{"compound": "Ti₆PtAl", "space_group": "Pm-3, cubic", "method": "PBEsol+DMFT", "largest long-lived d-shell local moment in the paramagnetic state [μ_B]": 0.247, "largest instantaneous d-electron local moment [μ_B]": 1.662, "ratio of the quasiparticle effective mass to the band mass": 1.240}
{"compound": "Ir₄Pd", "space_group": "I4/m, tetragonal", "method": "PBEsol+DMFT", "largest long-lived d-shell local moment in the paramagnetic state [μ_B]": 0.050, "largest instantaneous d-electron local moment [μ_B]": 0.844, "ratio of the quasiparticle effective mass to the band mass": 1.016}
{"compound": "NbPtAl₂", "space_group": "P4/mmm, tetragonal", "system": "-0.75% strain applied along the [001] axis", "method": "PBEsol+DMFT", "largest long-lived d-shell local moment in the paramagnetic state [μ_B]": 0.120, "largest instantaneous d-electron local moment [μ_B]": 1.709, "ratio of the quasiparticle effective mass to the band mass": 1.083}
{"compound": "ScNbSn", "space_group": "P4/nmm, tetragonal", "method": "PBEsol+DMFT", "largest long-lived d-shell local moment in the paramagnetic state [μ_B]": 0.138, "largest instantaneous d-electron local moment [μ_B]": 1.741, "ratio of the quasiparticle effective mass to the band mass": 1.046}
{"compound": "Sr₂CrNbO₆", "space_group": "C2/m, monoclinic", "system": "+3% strain applied along the [010] axis", "method": "PBEsol+DMFT", "remark": "not the ground state", "largest long-lived d-shell local moment in the paramagnetic state [μ_B]": 2.886, "largest instantaneous d-electron local moment [μ_B]": 3.044}
{"compound": "Zr₂RuHg", "space_group": "P4/mmm, tetragonal", "method": "PBEsol+DMFT", "largest long-lived d-shell local moment in the paramagnetic state [μ_B]": 0.073, "largest instantaneous d-electron local moment [μ_B]": 1.479, "ratio of the quasiparticle effective mass to the band mass": 1.024}
{"compound": "Mg₂Rh₄ZnSi", "space_group": "P4/mmm, tetragonal", "method": "PBEsol+DMFT", "largest long-lived d-shell local moment in the paramagnetic state [μ_B]": 0.040, "largest instantaneous d-electron local moment [μ_B]": 1.060, "ratio of the quasiparticle effective mass to the band mass": 1.100}
{"compound": "BaSrLaRuO₆", "space_group": "R3, rhombohedral", "method": "PBEsol+DMFT", "remark": "not the ground state", "largest long-lived d-shell local moment in the paramagnetic state [μ_B]": 2.389, "largest instantaneous d-electron local moment [μ_B]": 2.701}
{"compound": "D019 MoCo₃", "method": "PBEsol+DMFT", "largest long-lived d-shell local moment in the paramagnetic state [μ_B]": 0.255, "largest instantaneous d-electron local moment [μ_B]": 1.771, "ratio of the quasiparticle effective mass to the band mass": 1.565}
{"compound": "YMn₂Cu", "space_group": "R3m, rhombohedral", "method": "PBEsol+DMFT", "largest long-lived d-shell local moment in the paramagnetic state [μ_B]": 0.364, "largest instantaneous d-electron local moment [μ_B]": 2.112, "ratio of the quasiparticle effective mass to the band mass": 1.433}
{"compound": "Ti₃W₂Ru", "space_group": "P4/mmm, tetragonal", "method": "PBEsol+DMFT", "largest long-lived d-shell local moment in the paramagnetic state [μ_B]": 0.137, "largest instantaneous d-electron local moment [μ_B]": 1.596, "ratio of the quasiparticle effective mass to the band mass": 1.076}
{"compound": "YNbN₂", "space_group": "P6₃/mmc, hexagonal", "method": "PBEsol+DMFT", "largest long-lived d-shell local moment in the paramagnetic state [μ_B]": 0.000, "largest instantaneous d-electron local moment [μ_B]": 1.579}
{"compound": "Hf2Mo2CN3", "space_group": "P4/mmm", "method": "PBEsol+DMFT", "largest long-lived d-shell local moment in the paramagnetic state [μ_B]": 0.236, "largest instantaneous d-electron local moment [μ_B]": 1.704, "ratio of the quasiparticle effective mass to the band mass": 1.209}
{"compound": "W₃Fe", "space_group": "R-3m, rhombohedral", "method": "PBEsol+DMFT", "largest long-lived d-shell local moment in the paramagnetic state [μ_B]": 1.618, "largest instantaneous d-electron local moment [μ_B]": 2.236}
{"compound": "Mn₃Rh", "space_group": "Pm-3m, cubic", "system": "(001) plane strained biaxially by +2.25%", "method": "PBEsol+DMFT", "largest long-lived d-shell local moment in the paramagnetic state [μ_B]": 1.794, "largest instantaneous d-electron local moment [μ_B]": 2.667, "ratio of the quasiparticle effective mass to the band mass": 3.912}
{"compound": "LaRu₂Ge₂", "space_group": "I4/mmm, tetragonal", "method": "PBEsol+DMFT", "largest long-lived d-shell local moment in the paramagnetic state [μ_B]": 0.060, "largest instantaneous d-electron local moment [μ_B]": 1.468, "ratio of the quasiparticle effective mass to the band mass": 1.093}